{"formula": "bare GaN(10-10)", "case": "etch step (*N)2(*NH)GaBr → the surface without it + GaBr(g) (GaBr leaving; once the site has reacted with 1 HBr), 0.99 nm² cell", "xc": "rev-vdW-DF2//r2SCAN+rVV10", "remark": "not checked against measurements", "ΔE_rxn (to separated products) [eV]": 5.95, "energy required to desorb the volatile reaction product [eV]": 2.79}
{"formula": "the reaction SiH3SiH2* → SiH3* + SiH2* on Ni-terminated δ-Ni2Si(100) (axes b < a < c) precovered with 13.4 Si per nm²", "case": "1.05 nm² cell", "xc": "harmonic transition-state theory on rev-vdW-DF2", "remark": "this method missed its lab check on clean surfaces' barriers; the surface itself rearranges", "log10 k_fwd (s⁻¹) at 200 °C": -2.6, "log10 k_fwd (s⁻¹) at 300 °C": 0.1, "log10 k_fwd (s⁻¹) at 400 °C": 1.9, "log10 kb (s⁻¹ per site, unit coverages) at 300 °C": -2.8}
{"formula": "NbN (niobium nitride)", "sg": "P6̄m2, No. 187", "case": "vacancy-assisted Li migration, substitutional on the Nb site, paired with V_Nb", "xc": "PBEsol on r2SCAN geometries", "remark": "the same calculation in r2SCAN missed its lab check", "activation energy of diffusion at a fixed vacancy concentration [eV]": 1.71}
{"formula": "4H-silicon carbide", "case": "defect pair of the Si vacancy and a C-on-Si antisite defect, first defect on the hexagonal (h) and second on the cubic (k) Si site, net magnetic moment 3 μB when the charge is -1 and 2 μB when it is -2", "xc": "HISS", "remark": "the spin is unsure; this method missed its lab check", "double acceptor level (-1/-2) above Ev [eV]": 2.74, "double acceptor level (-1/-2) below Ec [eV]": 0.95}
{"formula": "amorphous In-Ga oxide (In:Ga = 1:5)", "case": "O atom (bonded to 3 Ga at 1.84 to 1.87 Å), defect-free, quenched sample 6", "xc": "r2SCAN with semicore states", "remark": "such values missed their lab check; a learned potential made the glass", "¹⁷O quadrupolar coupling constant C_Q [MHz]": 4.88}
{"formula": "the reaction Ir(hfac)(CO)2* → Ir(CO)2* + hfac* on Ir(211) precovered with 7.7 O per nm²", "case": "1.82 nm² cell, hfac: hexafluoroacetylacetonate", "xc": "RPBE//rev-vdW-DF2", "ETS − E(gas-phase reactant) [eV]": 2.16}
{"formula": "thermal MoSi₂ ALD on Si-terminated hexagonal MoSi₂(101̄1) using a MoOCl₄/SiH₄ pulse sequence", "case": "doses: 10 Pa for 2 s then 100 Pa for 10 s, with 5 s purges", "xc": "a mean-field microkinetic model on RPBE//rev-vdW-DF2 (worse than guessing on published processes)", "remark": "this model missed its lab check; some by-products' volatility is assumed; saturation is unsure, as dense layers rebuild the surface; no growth of MoSi2, with solid MoCl2 favoured; that may be false, as this functional puts deposition too far uphill", "net GPC (Mo, 100 °C) [atoms/nm²]": -0.021, "net GPC (Si, 100 °C) [atoms/nm²]": -0.043}
{"formula": "hydrolytic cleavage of the indium–phosphorus bond of the InP model compound In(OH)₂(H₂O)-PH₂ by H2O in an aqueous medium", "case": "6 extra explicit H2O, pure water, hydrolysis reaction", "xc": "ωB97M-V/SMD//B3LYP-D4", "remark": "this method missed its lab check; the metal has fewer neighbors than in many solids, so may react far more easily than its film; the metal may hold too few waters; ωB97M-V's barriers on metals are below measured ones", "in vacuo electronic energy contribution to the free energy of activation at 25 °C [kJ/mol]": 152.8, "continuum solvation contribution to ΔG‡ at 25 °C [kJ/mol]": -33.2, "zero-point energy contribution to the Gibbs free energy of activation at 25 °C [kJ/mol]": -19.9, "thermal enthalpy term ΔH‡_therm of the Gibbs energy of activation at 25 °C [kJ/mol]": 1.2, "entropic contribution (−TΔS‡) to the Gibbs free energy of activation at 25 °C [kJ/mol]": -4.6}